Computed values

- short-circuited TiN(111)/Hf$_{0.5}$Zr$_{0.5}$O$_2$(001)/TiN(111) capacitor with a polar Pca2_1 film and Ti-terminated electrodes, 8 cation planes thick, ordered alloy, rock-salt TiN strained to fit the film, abrupt single-domain model, polarization counted from cubic fluorite, with 1/2 H added for each outermost cation at its top interface, polarized toward the top interface, at the interface that the polarization points toward: r2SCAN+rVV10 (remark: not checked against measurements) areal density of contacts from the film's Zr to the electrode's Ti 12.6 per nm², shortest length of contacts from the film's Zr to the electrode's Ti 2.84 Å, mean length of contacts from the film's Zr to the electrode's Ti 3.20 Å, areal density of contacts from the film's Hf to the electrode's Ti 12.6 per nm², shortest length of contacts from the film's Hf to the electrode's Ti 2.86 Å, mean length of contacts from the film's Hf to the electrode's Ti 3.26 Å